DFT results

[HSE06 hybrid DFT] Ba2CaAl2P4 in C2/m: atomic volume = 25.0 A^3/atom
[r2SCAN meta-GGA] Zr5AgSn3 in P6_3/mcm, Al replacing Ag, on 1 of 4 sublattice sites: density of states N(E) averaged over approximately E_F ± 0.4 eV = 0.665 states/eV per atom
[DFT (PBEsol)] CuGaAl in P4/nmm: atomic volume = 15.6 A^3/atom
[r2SCAN meta-GGA] NbMo2CrN4 in P3m1, O replacing N (next to 6 Mo), on 1 of 16 sublattice sites: unit-cell edge length a = 2.822 angstrom, c-axis lattice parameter = 11.28 angstrom, average distance from the dopant site to its 6 nearest neighbors = 2.225 angstrom, relative variation of the volume per atom = 0.354 %
[DFT (PBEsol)] Mg3In in P63/mmc: density of states N(E) averaged over approximately E_F ± 0.4 eV = 0.409 states/eV per atom
[r2SCAN meta-GGA] CuAg3 in P6_3/mmc: density of states N(E) averaged over approximately E_F ± 0.4 eV = 0.291 states/eV per atom, ΔH_mix from the P63/mmc end members Ag and Cu = 83.77 meV/atom
[rSCAN] Sc2Pt4Zn3 in C2/m: theoretical energy band gap = 0.00 eV
[DFT (PBEsol)] CaYCu2Ga4 in Amm2, (110) facet, film 7.1 angstroms in thickness: E_vac − E_F = 3.21 eV
[SevenNet-0 (machine-learned potential)] Rb2Na2Cd2TeSe3 in Pm: ΔE_f = -0.94 eV/atom
[r2SCAN meta-GGA] SrIrSi in P4/nmm: unit-cell edge length a = 4.093 angstrom, c-axis lattice parameter = 8.853 angstrom
[PET-OMat-S (machine-learned potential)] Al5As2Sb3 in Cm: Debye temperature from elastic constants = 313.2 K
[r²SCAN+rVV10] V4W3Mn in P4/mmm, neutral W vacancy (8-fold site), 32-atom cell: density of states N(E) averaged over approximately E_F ± 0.4 eV = 0.748 states/eV per atom
[DFT (PBEsol)] Cu2HfS3 in C2/m: atomic volume = 17.8 A^3/atom
[HISS] YPtPdIn, (110) slab, ~12 Å thick, outermost In replaced by Cd: E_vac − E_F = 3.62 eV
[r2SCAN meta-GGA] Co3GaAlIn2 in C2/m: volumetric mass density = 8.022 g cm⁻³, average nearest-neighbor distance = 2.529 angstrom, unit-cell edge length a = 5.953 angstrom, cell length b = 8.181 angstrom, c-axis lattice parameter = 5.206 angstrom, β angle of the conventional unit cell = 124.7 degrees
[HSE06 hybrid DFT] Hf2NbAl in Cmcm, (010) facet, film 9.9 angstroms in thickness: E_vac − E_F = 3.82 eV